Formula, Case, Method, Remark, "Number of contacts from film Hf to electrode W, normalized by interface area [per nm²]", Closest Hf(film)···W(electrode) contact [angstrom], Mean contact distance between the film's hafnium and the electrode's tungsten atoms [angstrom]
(001)-oriented polar orthorhombic Hf0.5Zr0.5O2 (space group Pca2_1) between short-circuited (110)-oriented tungsten electrodes, "8 cation planes thick, ordered alloy, bcc W strained to fit the film, abrupt single-domain model, polarization counted from cubic fluorite, with 1/2 O added for each outermost cation at its top interface, polarized toward the top interface, at the interface that the polarization points toward", r2SCAN+rVV10, not checked against measurements, 13.9, 2.91, 3.38